DFT results

Within r2SCAN, a (10-10) slab of As2Li3Y (P-3m1, No. 164) (10.9 Å thick) is found to have an electron affinity of 3.50 eV.
Within N12, a (010) slab of Ba2GeO2S2 (P21/m, No. 11) (15.3 Å thick) is found to have an electron affinity of 2.12 eV.